Simulation summary

When a sheet of WHfSe4 is calculated with DFT (PBEsol), the density of states within about 0.2 eV of the Fermi level is 0.529 states/eV per atom. When Hg3SeTe2 (P-3m1, no. 164) (at p = 1 GPa) is calculated with SCAN (remark: doubtful), the density of states within about 0.2 eV of the Fermi level is 0.516 states/eV per atom. We ran r2SCAN meta-GGA on ordered Hf0.25Zr0.75N (C2/m, no. 12) and found that its density of states within about 0.2 eV of the Fermi level is 0.302 states/eV per atom. We ran DFT-LDA on VSnS4 (P-3m1) (+1% uniaxial strain along [1-100]) and found that its density of states within about 0.2 eV of the Fermi level is 0.339 states/eV per atom, its spin polarisation near the Fermi level is 78.45 %, its largest spin moment on one atom is 1.275 μB, its energy relative to the unstrained cell is 0.891 meV/atom and its uniaxial stress, positive in tension is 1.247 GPa. When ordered TaGa0.5Al0.5 (Pmmm, no. 47) (-2.25% (001) biaxial strain, out-of-plane dimension fixed) is calculated with DFT (PBEsol), the density of states within about 0.2 eV of the Fermi level is 0.382 states/eV per atom, the mean Fermi velocity is 5.820 10⁵ m/s, the energy relative to the unstrained cell is 23.68 meV/atom and the mean in-plane stress, positive in tension is -10.66 GPa. We ran DFT-LDA on SnCuO2 (P4mm, no. 99) and found that its density of states within about 0.2 eV of the Fermi level is 0.412 states/eV per atom and its mean Fermi velocity is 3.352 10⁵ m/s. When BaPbSn2S6 (P4/mmm, no. 123) is calculated with DFT (PBEsol) (remark: doubtful), the density of states within about 0.2 eV of the Fermi level is 0.359 states/eV per atom. We ran SCAN on Zr2TiPdSi4 (Pm, no. 6) ((010) biaxial strain, ε = +2.4%) and found that its density of states within about 0.2 eV of the Fermi level is 0.514 states/eV per atom. When RuWO5 (I4mm, no. 107) is calculated with rSCAN, the density of states within about 0.2 eV of the Fermi level is 0.362 states/eV per atom, the spin polarisation near the Fermi level is -39.43 % and the largest spin moment on one atom is 0.995 μB. We ran optB88-vdW on LiScFe2O4 (P4/mmm, no. 123) and found that its density of states within about 0.2 eV of the Fermi level is 0.458 states/eV per atom, its spin polarisation near the Fermi level is -59.38 % and its largest spin moment on one atom is 2.590 μB. We ran rev-vdW-DF2 on Zr2Si3C3Sn2 (R3m) and found that its density of states within about 0.2 eV of the Fermi level is 0.416 states/eV per atom. We ran r2SCAN meta-GGA on NbP (P-6m2) and found that its density of states within about 0.2 eV of the Fermi level is 0.208 states/eV per atom and its mean Fermi velocity is 3.539 10⁵ m/s.